formula & space group & system & functional & remark & result \\
\hline
α-Al$_2$O$_3$ & - & interstitial H atom, charge +1, C1 symmetry, local vibrational mode: the 2nd highest of 3, a bend or wag of H across its bond to O & r2SCAN & - & fractional contribution of the defect's hydrogen atom to the kinetic energy of the mode 0.95; polar angle θ of the displacement relative to c (defect H) 53 ° \\
P21/c ZrO$_2$ co-doped with 12.5% Ta on the cation sublattice and 6.25% N on the anion sublattice & - & no applied stress, one SQS realization with cell contents Zr$_{28}$Ta$_4$O$_{60}$N$_4$ & r2SCAN+rVV10 & - & crystal density 6.418 g/cm³; effective infrared-active mode frequency 350 1/cm \\
TiN(111), with a full layer of O in the places of the next N, and H on one O in three & - & N atom (in H5N2, which has no bond to the surface; bonded to 2 H and N; donating an H bond to O) of reacted N2H4 (turned into H5N2 (with H from the slab, with no bond to the surface)), coverage 1.08 per nm² & r2SCAN on r2SCAN+rVV10 geometries & an idealized termination; other products may be lower & ground-state Bader charge of N -0.79 e \\
H-passivated Si(001)-(2×1) & - & reaction Ge2H6(g) + H* → GeH3* + GeH4(g) (exchange with a surface group; the molecule's Ge atom gives one of its own H atoms to the leaving group, and takes the surface's) at a surface Si atom, periodic surface cell, 2.36 nm² & RPBE//r2SCAN+rVV10 & not checked against measurements; a lower path may exist & surface reaction barrier from the adsorbed reactant, E$_{act}$ 1.42 eV; transition-state energy relative to the separated reactants 1.80 eV; reverse barrier from the adsorbed products 1.64 eV; effective energy barrier including the desorption step (largest climb from any state to any later state) 1.80 eV \\
α-quartz SiO2 & P3221 & Zr on Si's site next to interstitial O, charge +2, spin 1, about C1 symmetry, nucleus: Si with 4 O at 1.56 to 1.91 Å, 2.76 Å from the atom with the most spin & PBEsol on HSE06 geometries & the isotropic part lacks core polarization & ²⁹Si Fermi contact term -15.4 MHz; anisotropic part b of the silicon-29 hyperfine interaction (where A∥ = a + 2b) -2.78 MHz \\
the fourth transition state in the aqueous cleavage of the Si-N bond of Si(NHSiH3)2(NH2)-NH2 (a cluster model of silicon nitride) by water (helped by H2PO4⁻) & - & 3 further explicit waters, etchant at 1 mol/L, associative path; at this point: H transfer & B3LYP-D4/C-PCM & - & Si–N distance to the leaving group 1.990 Å; imaginary frequency (absolute value) 657 1/cm \\
the gas-phase dissociation SrMe⁻ → Sr + CH3⁻ & - & - & ωB97M-V//ωB97X-D3(BJ) & not checked against measurements & energy change on dissociation at 0 K 2.17 eV \\
adsorbed cyclo-C(CH$_3$)CH$_2$CH$_2$CHCH on the Si-terminated (210) surface of HfSi (indexed with b < c < a) & - & - & rev-vdW-DF2 & this method missed its lab check & formation energy with CH$_4$(g) and H$_2$(g) as reference states 4.99 eV \\
gas-phase reaction Al(nPr)Cl2 → AlCl2 + nPr & - & - & a collision-limit estimate on PBE0-D3(BJ) & not checked against measurements & log10 of the upper-bound first-order rate constant (s⁻¹) in the high-pressure limit at 200 °C -15.6; log10 of the upper-bound first-order rate constant (s⁻¹) in the high-pressure limit at 300 °C -9.5; log10 of the upper-bound first-order rate constant (s⁻¹) in the high-pressure limit at 400 °C -5.2 \\
gallium zinc oxide (amorphous, 1 Ga per 1 Zn) & - & O atom (bonded to 1 Ga and 2 Zn at 1.84 to 2.00 Å), pristine structure from quench run 1 & LAK on r2SCAN geometries & such values missed their lab check; a learned potential made the glass & ¹⁷O C_Q 4.96 MHz \\
amorphous InGaZnO4 (cooled at 3 K/ps) & - & O atom (neighbours In at 2.16 Å (which has 6 O), In at 2.18 Å (6 O), In at 2.19 Å (6 O); 3.76 Å from the defect) at an O vacancy (charge 0; the missing O was bonded to 2 Ga and 1 Zn; nearest metals Zn at 1.4 Å, Ga at 1.6 Å, Ga at 2.6 Å, Ga at 3.2 Å and Zn at 3.5 Å) & HSE06 ΔSCF on r2SCAN geometries & not checked against measurements; a learned potential made the glass & O 1s core-level binding energy shift relative to the O average in the defect-free film -0.78 eV \\
Si$_{27}$C$_{18}$O$_{45}$H$_{54}$ model of organosilicate glass (SiCOH) with a methyl-to-silicon ratio of 2:3 & - & one NO molecule, deepest energy well in a single cell, centered 2.6 Å from the closest atom of the undisturbed matrix, with a closest contact of 2.54 Å between O and H & PBE0-D3(BJ) on r2SCAN+rVV10 geometries & not checked against measurements; the glass is a bond-switching model; the search can miss sites where the gas takes an electron or reacts & E$_{sol}$ (vs. free gas, < 0 if bound) -0.18 eV \\
HfO$_4$Zr & #7 & Si replacing Hf, polar orthorhombic phase, Hf and Zr in alternate (001) planes, charge -1, spin 1/2, about C1 symmetry, nucleus: Hf with 7 O at 2.11 to 2.26 Å, 3.28 Å from the atom with the most spin & PBEsol on HSE06 geometries & the isotropic part lacks core polarization & isotropic hyperfine coupling constant of ¹⁷⁷Hf 10.7 MHz; dipolar ¹⁷⁷Hf hyperfine coupling constant T (A∥ = a$_{iso}$ + 2T) 0.89 MHz \\
scission of surface-bound CH$_2$CCH into surface-bound CH$_2$C and CH on Ir(111) & - & - & optB88-vdW//rev-vdW-DF2 & the same calculation in rev-vdW-DF2 missed its lab check & E$_a$ from the adsorbed reactant 0.85 eV \\
gas-phase reaction [Sr(acac)2]2 → 2 Sr(acac)2 & - & acac: acetylacetonato & ωB97M-V//PBE0-D3(BJ) & not checked against measurements & ΔH$_{diss}$ at 298 K 176.0 kJ mol⁻¹; reaction free energy at 298 K and 1 bar 122 kJ mol⁻¹; reaction free energy at 500 K and 1 bar 82 kJ mol⁻¹; reaction free energy at 700 K and 1 bar 43 kJ mol⁻¹ \\
ruthenium interstitial in amorphous TaC & - & starting positions at the largest voids, after relaxation, mean over sites & r2SCAN & not checked against measurements; a learned potential made the glass; the glass settled further at some sites & E$_{sol}$ (ref. bulk Ru) -0.21 eV \\